Calculated properties

mBJ predicts that monoclinic Al1 In4 Sb5 [No. 8] has a theoretical bandgap of 0.63 eV.